Computed values

LAK on r2SCAN geometries run on AlSb (F-43m) with Ge on 3.12% of the Sb sites (5.4×10²⁰ cm⁻³), periodic array of neutral dopants, at the undoped r2SCAN+rVV10 lattice, no spin-orbit coupling (remark: not checked against measurements) finished: number of free holes per dopant = 1
r2SCAN on r2SCAN+rVV10 geometries run on antimony-doped 2H-MoSe2 (P63/mmc) at a doping concentration of 2.0×10²¹ cm⁻³ (6.25% of Se sites), layered bulk crystal, periodic neutral dopants, pristine r2SCAN+rVV10 cell, no SOC (remark: not checked against measurements) finished: number of free holes per dopant = 1
r2SCAN run on Zn-doped InSb (F-43m, 2.3×10²⁰ cm⁻³, 1.56% of In sites substituted), periodic doping, neutral charge state, lattice vectors held at pristine r2SCAN+rVV10 values, SOC off (remark: not checked against measurements) finished: number of free holes per dopant = 1
TASK on r2SCAN geometries run on AlP (F-43m) with C on 1.56% of the P sites (3.8×10²⁰ cm⁻³), periodic array of neutral dopants, at the undoped r2SCAN lattice, no spin-orbit coupling (remark: not checked against measurements) finished: number of free holes per dopant = 1
LAK on r2SCAN geometries run on Ge (Fd-3m) with Mg on 0.781% of the Ge sites (3.4×10²⁰ cm⁻³), periodic array of neutral dopants, at the undoped r2SCAN lattice, no spin-orbit coupling, conduction band edge taken at L (remark: not checked against measurements) finished: number of free holes per dopant = 2
TASK on r2SCAN geometries run on 0.781 at.% Be-substituted Si (Fd-3m, impurity density 3.9×10²⁰ cm⁻³), neutral dopants arranged periodically, fixed undoped r2SCAN cell, without spin-orbit interaction (remark: not checked against measurements) finished: number of free holes per dopant = 2